DFT results

[r²SCAN+rVV10] Sc2TeSe2 [Fddd], Li_i (remark: may include the filling of a band): binding energy Eb of one inserted Li atom = 1.45 eV, single-Li insertion potential = 1.45 V
[r2SCAN meta-GGA] V5N6 [P63/mcm], interstitial Li: binding energy Eb of one inserted Li atom = 1.97 eV, single-Li insertion potential = 1.97 V, partial atomic volume of a single added Li atom = 3.4 Å³, M_tot(host cell + one Li atom) − M_tot(host cell) = 1.03 μB